Task: estimate the r2SCAN+rVV10 result for Si(OEt)4 adsorbed on aminated monoclinic HfO2(001), with 3.8 bridging NH2 and 3.8 bridging OH per nm² (intact molecule, surface coverage 0.95 nm^-2) (remark: the surface is metastable, as it has a lower form).
Answer: deformation energy of the surface 0.59 eV, energy cost of distorting the adsorbate from its free geometry to its adsorbed geometry 3.10 eV, adsorbate-slab interaction energy, excluding deformation energies -5.11 eV and E_ads,nl (nonlocal dispersion part of the adsorption energy) -0.97 eV

Q: What does PBEsol on HSE06 geometries give for a nickel-for-tin substitution in cassiterite (stannic oxide) (charge -1, spin 3/2, about D2h symmetry, nucleus: O with 3 Sn at 2.06 to 2.07 Å, 4.65 Å from the atom with the most spin, mean of 2 alike) (remark: the ground state is unsure)?
A: The ¹⁷O isotropic hyperfine coupling constant is -3.79 MHz, the anisotropic ¹⁷O hyperfine coupling constant b (A∥ = a + 2b) is -0.65 MHz, the ¹⁷O nuclear quadrupole coupling e²Qq/h is 6.52 MHz and the site spin magnetisation (Voronoi-cell integration) is 0.013 electrons.

Task: estimate the r2SCAN+rVV10 result for the band of the bend of SiH bonded to Ge and two Si (2 modes per cell) at the reacting site after the step Ge2H6(g) → Ge2H5* + H* (at the two atoms of one dimer (bare Si and bare Ge)) on (2×1) reconstruction of clean Si(001) (2.4 nm² surface cell) (remark: the product may have lower forms).
Answer: intensity-weighted average harmonic wavenumber 619 1/cm and harmonic frequency with H replaced by D 460 1/cm

Task: estimate the RPBE result for V2AlC (space group P63/mmc) (MAX-phase structure, in shear on (0001) along [1-100], other stresses relaxed).
Answer: shear stress based on instantaneous area at a shear strain γ of 12.2% 12.4 GPa, shear stress based on instantaneous area at a shear strain γ of 12.7% 12.3 GPa, shear stress based on instantaneous area at a shear strain γ of 13.1% 12.0 GPa and shear stress based on instantaneous area at a shear strain γ of 14% 10.7 GPa

Task: estimate the r2SCAN + a Boltzmann size-effect model result for WNi4 (space group I4/m) ((100) top surface, current along [001], single crystal with fully diffuse surfaces) (remark: not checked against measurements; its bulk resistivity comes from a calculation that missed its lab check).
Answer: resistivity of a 5 nm wide square wire at 295 K 33.4 micro-ohm cm, resistivity of a 10 nm wide square wire at 295 K 25.5 micro-ohm cm and resistivity of a 20 nm wide square wire at 295 K 21.7 micro-ohm cm

Task: estimate the ωB97M-V/SMD//B3LYP-D4 result for the first transition state in the aqueous cleavage of the Si-N bond of Si(CH2SiH3)(OH)2-NHSiH3 (a cluster model of SiCN) by HF with HCl (3 further explicit waters, etchant at 1 mol/L, its parts already together, associative path; at this point: Si-F forms).
Answer: Wiberg bond index (WBI) for the Si-N bond to the departing group 0.52, IAO charge on the central Si atom 1.77 e, leaving-nitrogen IAO charge -0.94 e and Si-F WBO (bond being formed) 0.14

Q: What does TASK give for interstitial O near the interface of amorphous HfO2 on amorphous In2O3 (1.0 Å into the amorphous In2O3 from interface 1, bonded to 1 Hf + 2 In at charge +2, bonded to 2 Hf + 2 In at charge -2) (remark: one site in one model; shallow levels aren't counted; the defect moves or rebonds away from this site; its depth differs with its charge)?
A: The stable charge state at the VBM of amorphous In2O3 is 2 e and the charge state of lowest formation energy at the conduction band minimum of amorphous In2O3 is -2 e.

Q: What does RPBE//r2SCAN+rVV10 give for the reaction Si-H* + Sn(NMe2)4 → Si-Sn(NMe2)3* + HNMe2 (ligand exchange on a hydrogen-ended surface) on dimerized Si0.5Ge0.5(100)-2×1 with one H adsorbed at each end of every dimer (1.22 nm² supercell) (remark: not checked against measurements; one random arrangement of the alloy; the saddle may be that of another motion)?
A: The forward reaction barrier from the adsorbed state is 0.34 eV, the relative energy of the transition state (zero = separated reactants) is 1.02 eV and the ΔE‡_rev (adsorbed products) is 0.01 eV.

Q: What does DFT (r2SCAN) give for a Ga atom (bonded to 4 O at 1.81 to 1.84 Å) in In-Ga-Zn oxide (amorphous, 2:1:3 metal atomic ratio) (defect-free, melt-quenched sample 3) (remark: such values missed their lab check; a learned potential made the glass)?
A: The ⁷¹Ga quadrupole coupling constant (C_Q) is 9.5 MHz and the electric field gradient asymmetry parameter is 0.88.

Task: estimate the r2SCAN-D4/SMD//B3LYP-D4 result for NH4⁺-assisted cleavage by F⁻ of the Ge–Si bond in a Ge(OH)3-SiH3 cluster representing SiGe in water (3 more waters included explicitly, 1 mol dm⁻³ etchant with its components already associated, proceeds associatively, not by the lowest path found) (remark: this method missed its lab check; ωB97M-V's barriers for Ge and SiGe are far above those from measured etch rates).
Answer: Gibbs free energy barrier at 25 °C (largest rise from the reactants or any preceding minimum) 141.3 kJ/mol

Task: estimate the DFT-PBEsol result for the band of the Si-O stretch of O bonded to Hf and Si (the lower in wavenumber of 2 such; 3 modes per cell) at the reacting site after the step O-H* + (O)2Hf(NEtMe)2* → (O)3Hf(NEtMe)* + HNEtMe (earlier: Hf(NEtMe)4 binds at O-H and loses NEtMe as HNEtMe, then the grafted group loses NEtMe as HNEtMe to another O-H) on amorphous SiO2 with 4.1 OH per nm² (1.5 nm² cell) (remark: not checked against measurements; one small patch, and a learned potential made the glass; the product may have lower forms).
Answer: IR band intensity per simulation cell (electric field along the surface normal) 100 km/mol

Q: What does DFT (r2SCAN) give for a scandium-for-titanium substitution in TiSi2 (titanium disilicide) (space group Fddd, orthorhombic) (remark: not checked against measurements)?
A: The dissolution energy of Sc with elemental bulk Sc and Ti as reference states is 0.89 eV.